| crystal | symmetry | system | theory | remark | result |
|---|---|---|---|---|---|
| amorphous In-Ga oxide (In:Ga = 1:1) | - | O atom (bonded to 2 In and 2 Ga; 3.98 Å from the defect) at interstitial H (charge -1; as a hydroxyl; nearest metals Ga at 2.3 Å, In at 2.6 Å, In at 2.7 Å, Ga at 2.7 Å and Ga at 2.7 Å) | r2SCAN meta-GGA | not checked against measurements; a learned potential made the glass; metals trap two of the electrons, and in HSE06 such forms are almost never as stable as charge +1; includes a lasting rearrangement of the glass; without the cell's charged background, about 0.2 eV higher per unit of positive charge; with the core hole its sign may differ | initial-state O 1s binding-energy shift (relative to its element's mean in the defect-free film) 0.27 eV; initial-state O 1s binding-energy shift (relative to the same atom without the defect) 0.02 eV |
| InP | - | P-on-In antisite defect, charge +1, spin 1/2, about C3v symmetry, nucleus: P with 1 P at 2.28 Å and 3 In at 2.62 to 2.66 Å, 3.98 Å from the atom with the most spin, mean of 3 alike | r2SCAN on HSE06 geometries | its structure isn't quite that of the measured centre; the isotropic part lacks core polarization | isotropic ³¹P hyperfine coupling a 101 MHz; axial ³¹P hyperfine coupling b (A∥ = a + 2b) 19.7 MHz |
| tetragonal O3SrTi | - | substitutional Os on the Ti site, charge +3, spin 1/2, about C1 symmetry, nucleus: O with 1 Os at 1.82 Å, 1 Ti at 2.21 Å and 2 Sr at 2.75 to 2.80 Å, 1.82 Å from the atom with the most spin | r2SCAN on HSE06 geometries | some of the distortion may be the host's own | quadrupole coupling eQVzz/h of ¹⁷O -1.23 MHz; net spin on the atom (in its Voronoi cell) -0.022 electrons |
| monoclinic HfO2 | P21/c | interstitial W, net spin 0 μB at charge +6 and 1 μB at charge +5 | DD-r2SCAN | an unsure charge correction; such values missed their lab check | relaxation energy (charge +6, from the geometry of charge +5) 0.96 eV; Huang Rhys factor (charge +6, from the geometry of charge +5) 24; effective phonon energy (charge +6, along the +6/+5 configuration coordinate) 33 meV; relaxation energy (charge +5, from the geometry of charge +6) 1.00 eV; Huang Rhys factor (charge +5, from the geometry of charge +6) 25; effective phonon energy (charge +5, along the +6/+5 configuration coordinate) 34 meV |
| interstitial H near the interface of pseudomorphic In0.5Ga0.5As on InP(001) | - | 7.0 Å into the InP from interface 1, bonded to 1 P at charge +1, bonded to 1 In at charge -1 | HISS | one site in one model; one charge is only metastable; its depth differs with its charge; the same calculation in HSE06 missed its lab check | transition level above valence band of In0.5Ga0.5As (+1/0) 1.39 eV; transition level above valence band of In0.5Ga0.5As (+1/-1) 1.04 eV |
| monoclinic O2Zr | - | complex formed by substitutional C on the O site and substitutional Al on the Zr site, charge +2, spin 1/2, on the O site with 3 Zr at a mean 2.09 Å, about C1 symmetry | DD-PBE0 on HSE06 geometries | - | net spin on all the Al atoms 0.03 electrons; net spin on all the C atoms 0.51 electrons; net spin on all the O atoms 0.27 electrons; net spin on all the Zr atoms 0.18 electrons |
| acetylacetone (enol) adsorbed on fluorinated MgO(111), with 13.1 bridging F per nm² | - | coverage 1.09 per nm², intact | r2SCAN+rVV10 | - | shortest nonbonded distance from adsorbate O to surface Mg 3.55 Å |
| gas-phase reaction CoCp(CO)2 + SiF(OSiH3)3 → CoF(CO)2 + Si(OSiH3)3(cyclo[CHCHCHCHCH]) | - | second reactant: a molecular model of a fluoride; surface modeled: silica | r2SCAN-D4//ωB97X-D3(BJ) | not checked against measurements; another of the model's groups binds in the highest saddle, which may lie too low | transition-state enthalpy at 298 K (relative to the separated reactants, singlet path, step 1 of 2) 197.8 kJ/mol |